{"compound": "MgAl2O4 spinel", "space_group": "Fd-3m", "method": "rigid-ion Morse (force field)", "isotropic shear modulus μ (Hill approximation) [GPa]": 80.00, "Hill-averaged Young's modulus [GPa]": 213.0, "ΔE (vs. Imma phase) [meV per atom]": 16.61, "experiment": "shear modulus 110 GPa (spinel, 298 K), Young's modulus 238 GPa (spinel, ceramic, 298 K)"}
{"compound": "BaO", "space_group": "P4/nmm", "system": "on the lattice of PbO", "method": "optB88-vdW", "calculated minimum direct band gap [eV]": 2.192, "experiment": "unstrained BaO (NaCl type, Fm-3m): smallest direct gap 3.98 eV (single crystal, 2 K, direct gap at X point)"}
{"compound": "CuAu-ordered In₀.₅Ga₀.₅P", "method": "SCAN", "volume per atom [Å³ per atom]": 22.8}
{"compound": "AlSrGeH", "space_group": "P3m1", "method": "DFT-PBEsol", "formation energy from the elements [eV per atom]": -0.55}
{"compound": "Li₄Na₂HgPb intermetallic", "space_group": "P4/mmm", "method": "SCAN", "formation energy from the elements [eV per atom]": -0.33}
{"compound": "TiSnS4", "system": "sheet, +2% biaxial strain in its plane", "method": "PW91", "electron affinity (EA) [eV]": 6.40}
{"compound": "ordered In₀.₂₅Ga₀.₇₅N", "space_group": "Pm", "method": "DFT-PBE", "remark": "without LO-TO splitting", "top zone-centre optical mode [cm⁻¹]": 663}
{"compound": "ordered GeS₀.₇₅Se₁.₂₅", "space_group": "C2", "system": "+1% biaxial strain in the (001) plane", "method": "optB88-vdW", "direction-averaged hole mass m_h (harmonic mean) [mₑ]": 1.673, "E_strain [meV per atom]": 1.026, "average in-plane normal stress (+ tensile, − compressive) [GPa]": 0.606}